DFT results

1. extra O atom at an interstitial site near the amorphous HfO2/amorphous InGaZn4O7 interface, on the a-HfO2 side, 0.1 Å from interface 2, bonds: 1 O at charge +2, 2 Hf and 1 In at charge -2: hybrid DFT (HSE06) (remark: one site in one model; the glass itself may hold the carrier; this method missed its lab check) +2/+1 trap level above the valence band edge of amorphous InGaZn4O7 0.95 eV, depth of the (+2/+1) defect level below the conduction band edge of amorphous InGaZn4O7 1.53 eV, +2/+1 trap level above the valence band edge of amorphous HfO2 0.96 eV, depth of the (+2/+1) defect level below the conduction band edge of amorphous HfO2 4.59 eV